Simulation summary

- amorphous Ta2O5 with 4.7 OH groups/nm², C atom (in C6H16HfN2; bonded to 3 H and C; one of 2 alike) of the adsorbed product of the step O-H* + O-Hf(NEtMe)3* → (O)2Hf(NEtMe)2* + HNEtMe (earlier: Hf(NEtMe)4 binds at O-H and loses NEtMe as HNEtMe), coverage 0.79 per nm²: r²SCAN ΔSCF on r²SCAN+rVV10 geometries (remark: not checked against measurements; one small patch, and a learned potential made the glass; the surface is metastable, as it has a lower form; the product may have lower forms) ΔBE(C 1s) vs. C bonded to 3 H and 1 C in Hf(NEtMe)4(g) -0.69 eV, initial-state component of the C 1s core-level binding energy shift, referenced to C bonded to 3 H and C in isolated gas-phase Hf(NEtMe)4 0.07 eV, relaxation part of the C 1s core-level binding-energy shift relative to C with 3 H and C neighbors in isolated gas-phase tetrakis(ethylmethylamino)hafnium -0.76 eV
- hydroxylated m-HfO2(-111) (terminal OH 2.3 nm⁻², bridging OH 2.3 nm⁻²), one impact of a neutral 25 eV Ar atom, incident along the normal, on a line that passes 0.89 Å from O 1.8 Å below the top and 1.97 Å from O 1.3 Å below the top, slab at 0 K, at the moment of the greatest force on the projectile: RPBE on r²SCAN geometries (remark: not checked against measurements; one trajectory, not a mean) potential energy relative to the slab at rest and the projectile at infinity 14.11 eV
- amorphous indium gallium zinc oxide with an atomic ratio of In:Ga:Zn = 1:1:4, 11 O atoms (those within 4 Å of the defect) at an O vacancy (charge 0; the missing O was bonded to 1 In, 1 Ga and 2 Zn; nearest metals Ga at 1.6 Å, Zn at 1.7 Å, In at 2.1 Å, Zn at 2.6 Å and Ga at 3.3 Å): DFT-r2SCAN (remark: not checked against measurements; a learned potential made the glass) mean O 1s binding energy shift in the initial-state approximation, relative to the same atoms without the defect 0.02 eV
- slab model of the monoclinic ZrO2 (001) surface (P21/c, free-standing, 6 cation layers), 2×1 cell, bare, doped with 1 Si for Zr per 54 Å² cell, dopants in the outermost cation layer: LDA on r²SCAN+rVV10 geometries (remark: the same calculation in r2SCAN+rVV10 missed its lab check; the doped film is only metastable with the dopants in the middle) ΔE_seg of Si from the film centre (favourable if < 0) -2.038 eV per Si
- bare Mo(110), ordered monolayer of the thiol C11H25NS (R-SH → RS* + ½ H2, R = 11-aminoundecyl), 3.58 molecules per nm², 1 per cell: rev-vdW-DF2 (remark: this kind of calculation missed its lab check; such changes were mostly too negative) ΔWF upon coating -2.39 eV
- zinc blende AlN with Zn on 8.33% of the cation sites and Ge on 8.33% of the cation sites, stress-free, one quasi-random Al40Zn4Ge4N48 cell: HSE06 on r²SCAN+rVV10 geometries (remark: not checked against measurements) VBM position with the wurtzite VBM as zero, anion-aligned 0.37 eV, E_CBM − E_CBM(wurtzite), aligned at the anions -0.39 eV
- amorphous InZnO_x (In/Zn = 5/1), O atom (bonded to 3 In at 2.06 to 2.16 Å), defect-free, quenched sample 4: LAK on r²SCAN geometries (remark: such values missed their lab check; a learned potential made the glass) ¹⁷O C_Q 4.53 MHz
- O(Hf)2 dangling-bond defect near the a-HfO2/ML-MoS2 interface, 1.2 Å into the amorphous HfO2 from interface 2: HSE06+D3(BJ) (remark: one site in one model; a metastable level; the defect moves or rebonds away from this site; this method missed its lab check) E_t − E_V (+1/0, ML MoS2) 0.92 eV
- Al(CH3CH(CH2)CH3)3 adsorbed on Al/Sc-terminated Al3Sc(111) precovered with 3.4 N(CH3)2 per nm², 2.03 nm² cell: RPBE//rev-vdW-DF2 (remark: the same calculation in rev-vdW-DF2 missed its lab check on clean surfaces) adsorption energy (negative values indicate binding) 0.47 eV
- amorphous In-Ga-Zn oxide (In:Ga:Zn = 2:1:3), O atom (bonded to 2 In and 2 Zn; 3.93 Å from the defect) at an O vacancy (charge +2; the missing O was bonded to 2 In and 1 Zn; nearest metals Zn at 2.3 Å, In at 2.3 Å, In at 2.8 Å, In at 3.1 Å and In at 3.2 Å): DFT-r2SCAN (remark: not checked against measurements; a learned potential made the glass; without the cell's charged background, about 0.2 eV higher per unit of positive charge; with the core hole its sign may differ) initial-state O 1s core-level binding energy shift relative to the O average in the defect-free film 0.12 eV, change in the atom's initial-state O 1s binding energy on introducing the defect -0.04 eV
- displacement of 2 H2O from aqueous [Ti(H2O)6]³⁺ by one C6H4O2²⁻ ion to form [Ti(C6H4O2)(H2O)4]⁺, ligand, in any protonation state: catecholate: ωB97M-V/SMD//B3LYP-D4 with no outer waters (remark: this method missed its lab check; the method's mean absolute error on like measurements is 9.3 log units) log10 of the complex formation constant at 25 °C 41.7, standard Gibbs free energy of reaction at 25 °C -237.9 kJ/mol
- gaseous Mn(iPr-amd), name: (N,N'-diisopropylacetamidinato)manganese: G0W0@ωB97X-D3(BJ)//ωB97X-D3(BJ) (remark: not checked against measurements) binding energy of occupied level 19, counted from the highest, with levels of like energy grouped 13.1 eV, binding energy of occupied level 20, counted from the highest, with levels of like energy grouped 13.6 eV, binding energy of occupied level 21, counted from the highest, with levels of like energy grouped 13.7 eV, binding energy of occupied level 22, counted from the highest, with levels of like energy grouped 14.1 eV, binding energy of occupied level 23, counted from the highest, with levels of like energy grouped 14.3 eV, binding energy of occupied level 24, counted from the highest, with levels of like energy grouped 14.7 eV
- reaction Ru(Me-amd)2(CO)2* → Ru(Me-amd)2(CO)* + CO* on Ru(0001) precovered with 23.9 B per nm², 1.59 nm² cell, Me-amd: N,N'-dimethylacetamidinate: harmonic transition-state theory on RPBE//rev-vdW-DF2 (remark: the barrier may be too high, as the path starts above the reactants' lowest state; the surface itself rearranges; the search may have missed a lower arrangement of the layer; may be too fast, as any rise to the separated fragments isn't counted) log10 of the reactive uptake coefficient per gas-surface collision at T = 300 °C -37.8
- w-AlN, Ca replacing Al complexed with Ca replacing Al, charge +1, spin 3/2, about C1 symmetry, nucleus: N with 2 Al at 1.85 to 1.86 Å and 2 Ca at 2.22 to 2.28 Å, with the most spin: r²SCAN on HSE06 geometries (remark: the ground state is unsure; in a test radical the isotropic part was over 25% off the all-electron value) ¹⁴N Fermi contact hyperfine constant 12.5 MHz, nitrogen-14 anisotropic hyperfine parameter (A∥ − a)/2 11.5 MHz
- GaAs(110) slab with a single H adsorbed on every top-layer As and a single OH on every top-layer Ga, band of the symmetric Mo-O stretch of O bonded to Mo (one mode per cell) at the reacting site after the step O-H* + MoO2Cl2 → O-MoO2Cl* + HCl, 1.4 nm² cell: DFT-PBEsol (remark: not checked against measurements; the product may have lower forms) IR band intensity per simulation cell (electric field along the surface normal) 20 km/mol
- amorphous InGaO_x (In/Ga = 3/1), O atom (bonded to 4 In; 3.34 Å from the defect) at interstitial H (charge +1; as a hydroxyl; nearest metals In at 2.5 Å, In at 2.7 Å, In at 2.9 Å, In at 3.2 Å and In at 3.3 Å): LAK on r²SCAN geometries (remark: such values missed their lab check; a learned potential made the glass) ¹⁷O C_Q 3.12 MHz
- initial complex of MoH(O)2Cl with AlH3 on the gas-phase ligand-exchange pathway to MoH2(O)2 + AlH2Cl, singlet: ωB97X-D3(BJ) Al-Cl internuclear distance for the bond formed in going from reactants to products 3.89 Å, MBO(Al–Cl) for the bond formed during the reaction 0.00
- AlSc (space group Pm-3m), vacancy-assisted Mg migration, on Sc's site, paired with a vacancy of Sc: DFT-r2SCAN (remark: not checked against measurements; the whole cell distorts, so it may depend on the cell's size; an upper bound; activation energies built on it missed their lab check) barrier to long-range 3D migration 1.64 eV, peak energy of the highest impurity–vacancy exchange step, measured from the most strongly bound impurity–vacancy pair 1.41 eV
- fourth transition state in the aqueous cleavage of the Ge-O bond of GeF3-OSi(OH)3 (a cluster model of a silicate of Ge) by F⁻, 3 further explicit waters, etchant at 1 mol/L, associative path; at this point: Ge-O breaks: B3LYP-D4/C-PCM r(Ge–O_leaving) 2.883 Å, magnitude of the imaginary wavenumber 63 cm-1
- Ag (space group Fm-3m), C interstitial, under 1 bar each of CH4 and H2, if no compound forms: PBEsol on rescaled r²SCAN geometries (remark: the same calculation in r2SCAN missed its lab check on heats of solution) log10 of the carbon solubility (atoms per host atom) at 100 °C -57.8, log10 of the carbon solubility (atoms per host atom) at 400 °C -29.6, log10 of the carbon solubility (atoms per host atom) at 800 °C -16.2
- amorphous SiO_x (x = 1.75) in a supercell of composition Si40O70, reaction Si-Si + HCl → Si-Cl + H-Si of one molecule with one Si-Si bond, at one 2.38 Å bond picked as typical, with the attacked Si bonded to 3 O and 1 Si, and the leaving Si to 3 O and 1 Si at angles of 107°, 108° and 118° to the bond: rev-vdW-DF2 on r²SCAN+rVV10 geometries (remark: not checked against measurements; the glass is a bond-switching model) E(pre-reaction complex) − E(empty glass) − E(free molecule) 0.00 eV
- bare In0.5Ga0.5As(110), etch step HCl(g) → Cl (on 1 In) + H (on 1 As) (HCl splitting its H-Cl bond, starting over In and As), 1.46 nm² cell: r²SCAN+rVV10 (remark: its k-points omit Γ, so the gap may be too wide; the alloy is an ordered stand-in) energy of the highest occupied state of the initial slab, referenced to vacuum -5.39 eV, lowest unoccupied level of the slab relative to the vacuum level before reaction -3.75 eV
- AlRu (space group Pm-3m), vacancy-assisted Nb migration, starting from Nb on Ru's site and a vacancy of Ru, whose lowest pair has Nb moved to Al's site: PBEsol on r²SCAN geometries (remark: not checked against measurements; the host rearranges differently round the pair and the lone vacancy) vacancy–solute binding energy, positive for attraction 0.60 eV
- amorphous InZnO_x (In/Zn = 1/5), O atom (bonded to 4 Zn at 1.91 to 2.11 Å), defect-free, quenched sample 4: LAK on r²SCAN geometries (remark: such values missed their lab check; a learned potential made the glass) ¹⁷O C_Q 3.58 MHz
- intergranular diffusion of Pd along the Σ5 (310)[001] symmetrical tilt boundary in fcc Rh: RPBE (remark: the same calculation in r2SCAN missed its lab check) energy of substitutional Pd above the most favourable Pd configuration there 0.00 eV, relative energy of the substitutional Pd–vacancy pair on Rh sites, referenced to the most stable Pd state there 1.16 eV, relative energy of the Pd interstitial or interstitialcy, referenced to the most stable Pd state there 0.98 eV
- single Mn atom adsorbed on Ir(111) at a biaxial strain of −3%: r²SCAN+rVV10 shortest interatomic distance to Ir at the equilibrium adsorption site (lowest in energy) 2.53 Å, vertical distance above the outermost atom of the clean surface, at the minimum-energy site 2.04 Å, net Bader charge at the lowest-energy adsorption site 0.84 e, absolute Hirshfeld spin moment of the adatom at its most stable site 4.44 Bohr magnetons, energy cost of moving from the fcc to the hcp hollow -0.018 eV
- reduced-density amorphous InGaZnO4 (ρ = 5.53 g cm⁻³), Ga atom (bonded to 4 O; 3.88 Å from the defect) at an O vacancy holding two H (charge 0; as two H on metals; the missing O was bonded to 3 In and 1 Ga; nearest metals Ga at 1.9 Å, In at 2.3 Å, In at 2.4 Å, In at 2.8 Å and Zn at 3.3 Å): LAK on r²SCAN geometries (remark: such values missed their lab check; a learned potential made the glass; includes a lasting rearrangement of the glass) nuclear quadrupole coupling constant C_Q of ⁷¹Ga 21.1 MHz
- Ca on Ga's site with added H near the interface of Al2O3 on GaN(0001), 3.3 Å into the GaN from interface 1, the Ga face, (0001), of GaN against Al2O3: DFT-HSE06 (remark: one site in one model; this method missed its lab check) A_iso(14N) of the atom with the highest spin population, q = +1 30.9 MHz
- amorphous indium gallium zinc oxide with an atomic ratio of In:Ga:Zn = 3:1:1, O atom (bonded to 3 In and 1 Ga; 3.65 Å from the defect) at interstitial H (charge +1; as a hydroxyl; nearest metals Zn at 2.2 Å, In at 2.4 Å, In at 2.6 Å, Ga at 2.6 Å and In at 2.9 Å): DFT-r2SCAN (remark: not checked against measurements; a learned potential made the glass; without the cell's charged background, about 0.2 eV higher per unit of positive charge; with the core hole its sign may differ) initial-state O 1s core-level binding energy shift relative to the O average in the defect-free film 0.31 eV, change in the atom's initial-state O 1s binding energy on introducing the defect 0.04 eV
- gaseous MgCl(NCO), name: chloro(isocyanato)magnesium: binary-encounter-Bethe (BEB) theory on G0W0 levels//ωB97X-D3(BJ) (remark: not checked against measurements) electron energy E_max at peak ionization cross section 74 eV
- Si₂Ge≡Ge• centre near the SiO2/relaxed Si0.25Ge0.75(001) interface, 0.9 Å into the Si0.25Ge0.75 from interface 1, total charge 0, reaction: Ge-H → bare Ge + H on a nearby anion: DFT-HSE06 (remark: one path at one site in one model; this method missed its lab check) forward barrier height 2.11 eV, back-reaction barrier, E_b,rev 0.22 eV, ΔE_rxn 1.89 eV
- Ge-substituted ZnO in the rocksalt structure (cation-site occupancy: 2.08% Ge, 2.08% compensating vacancies), stress-free, one quasi-random Zn46GeO48 cell: DFT-r2SCAN (remark: the same calculation in r2SCAN+rVV10 missed its lab check) energy relative to the wurtzite phase 165.9 meV per formula unit